First-principles data

| Formula | Space group | System | Theory | Remark | Result |
|---|---|---|---|---|---|
| amorphous Ta2O5 with 4.7 OH per nm² | - | MoO2Cl2 adsorbed on a full inhibitor layer of acetic acid (bound by AcOH + OH* → C2H3O2* + H2O; 3.9 per nm²), less one molecule per cell,, 1.27 nm² cell | rev-vdW-DF2//r2SCAN+rVV10 | not checked against measurements; one patch of a glass that a learned potential made; the slab has a lower form | molecular adsorption energy (negative if bound) -1.46 eV |
| amorphous In-Ga-Zn oxide (In:Ga:Zn = 2:1:2) | - | O atom (bonded to 1 In and 2 Ga; 1.79 Å from the defect) at interstitial H (charge +1; as a hydroxyl; nearest metals Ga at 2.3 Å, Zn at 2.5 Å, In at 2.5 Å, Ga at 2.6 Å and Zn at 2.9 Å) | DFT (r2SCAN) | not checked against measurements; a learned potential made the glass; without the cell's charged background, about 0.2 eV higher per unit of positive charge; with the core hole its sign may differ | initial-state O 1s binding-energy shift (relative to its element's mean in the defect-free film) 0.31 eV; initial-state O 1s binding-energy shift (relative to the same atom without the defect) 0.15 eV |
| rutile (110) TiO2/GeO2 SL | - | 1 and 1 cation planes in turn, stress-free, space group Pmm2, the ideal rutile cell's axes a ≤ b, single domain at 0 K and fixed strain | DFT-PBEsol | the same calculation in r2SCAN+rVV10 missed its lab check; functionals disagree on whether it's polar; the cell is polar, so this may be a frozen ferroelectric's response; undoped rutile TiO2 comes out much too soft | lowest principal static permittivity 30.7; middle principal static permittivity 54.1; highest principal static permittivity 113 |
| monoclinic hafnium oxide | - | substitutional selenium on the oxygen site, charge +2, on the O site with 3 Hf at 2.04 to 2.14 Å, atom: Hf with 6 O at 2.03 to 2.22 Å and 1 Se at 2.63 Å, 2.3 Å from the defect | PBEsol ΔSCF on r2SCAN geometries | such values missed their lab check, which had only other elements; the frozen core may make Hf's shifts 10 to 20% too large | core-level Hf 4f binding-energy shift (relative to the perfect crystal) 0.33 eV |
| R3m InGaZnO4 with 25% of the Ga atoms replaced by Y (3.1×10²¹ cm⁻³) | - | crystalline, Ga and Zn in distinct layers, ordered neutral dopants, lattice constants fixed at pristine r2SCAN values, SOC neglected | TASK on r2SCAN geometries | not checked against measurements | dopant scattering potential for electrons (rms matrix element times cell volume, between states 1.12 Å⁻¹ apart and 2.69 eV from the band edge) 77 eV Å³ |
| cubic zinc-blende AlN with 16.7% of the cations substituted by Yb | - | no applied stress, one SQS realization with cell contents Al40Yb8N48 | HSE06 on r2SCAN+rVV10 geometries | not checked against measurements; 4f levels left out | highest filled level relative to the wurtzite phase's (aligned at the anions) -0.05 eV; lowest empty level relative to the wurtzite phase's (aligned at the anions) -0.75 eV |
| α-cristobalite SiO2(101) surface with 4.9 single silanol groups per nm² | - | O atom (in Cl2MoO; bonded to Mo) of the adsorbed product of the step O-MoOCl3* + H → O-MoOCl2* + HCl (earlier: MoOCl4 binds at O-H and loses Cl as HCl), adsorbate coverage of 0.61 per nm² | r2SCAN+rVV10 | the product may have lower forms | bond length O-Mo 1.66 Å; height above the adsorbate-free surface's top heavy atom 2.2 Å |
| amorphous In-Ga-Zn-O (In:Ga:Zn = 1:3:2) | - | O atom (bonded to 1 In, 2 Ga and 1 Zn; to 2 Ga and 1 Zn without the defect; 3.25 Å from the defect) at an O vacancy holding two H (charge 0; as two H on metals; the missing O was bonded to 2 In, 1 Ga and 1 Zn; nearest metals In at 1.6 Å, Ga at 1.8 Å, Zn at 2.7 Å, In at 3.3 Å and Ga at 3.8 Å) | HSE06 on r2SCAN geometries | such values missed their lab check; a learned potential made the glass; the structure isn't a minimum in HSE06; includes a lasting rearrangement of the glass | quadrupole coupling C_Q of ¹⁷O 3.25 MHz |
| freestanding anatase (I41/amd) TiO2 (110) slab with 12 cation layers | - | 1 H2O adsorbed on each surface per 25 Å² cell | LDA on r2SCAN+rVV10 geometries | not checked against measurements; sensitive to the arrangement of H | magnitude of the difference between its faces' vacuum levels 0.00 eV |
| MoCl4(g) + 4/3 Si3H8(g) → MoSi2(s) + 2 SiCl2(g) + 16/3 H2(g) | - | - | ωB97M(2) with measured sublimation enthalpies and rev-vdW-DF2's formation energy of the solid | the same calculation in ωB97M-V missed its lab check | reaction enthalpy at 298 K -2.67 eV |
| 3C-SiC (space group F-43m) doped with 3.0×10²¹ cm⁻³ Te occupying 6.25% of the C sites | - | periodic charge-neutral doping, pristine r2SCAN lattice constants, SOC not included | TASK on r2SCAN geometries | not checked against measurements | number of free electrons per dopant 2 |
| splitting of surface-bound Mo(NH3)(CO)2 into surface-bound Mo(NH2)(CO)2 and one hydrogen adatom on the (001) face of beta-Mo2N terminated by molybdenum and nitrogen | - | - | rev-vdW-DF2 | this method missed its lab check; the surface itself rearranges | activation barrier from the adsorbed reactant 1.09 eV |
| Mo (110), bare | - | inhibitor layer of pyrrole (bound by pyrrole → C4H4N* + ½ H2), in-plane cell area 1.54 nm², areal density of 0.7 molecules/nm² | r2SCAN+rVV10 | - | work function 4.16 eV |
| gas-phase dissociative ionization e⁻ + SnCl2(thf) → SnCl(thf) + Cl⁺ + 2 e⁻ | - | thf: tetrahydrofuran | B2GP-PLYP-D3(BJ)//ωB97X-D3(BJ) | not checked against measurements | thermochemical threshold energy at 0 K 17.00 eV |
| gas-phase dissociative ionization e⁻ + BMe2Br → BMe2⁺ + Br + 2 e⁻ | - | - | B2GP-PLYP-D3(BJ)//ωB97X-D3(BJ) | not checked against measurements | thermochemical threshold energy at 0 K 10.50 eV |
| TiN (titanium nitride) | Fm-3m, #225 | sheared along [1-10] on the (110) plane with hydrostatic pressure held at 4 GPa, remaining stresses relaxed, stress and strain referenced to the hydrostatically compressed crystal | DFT (r2SCAN) | not checked against measurements; in r2SCAN an instability sets in before the peak | ideal shear strength (first peak of the true stress) 33.4 GPa; engineering shear strain at the peak stress 21 % |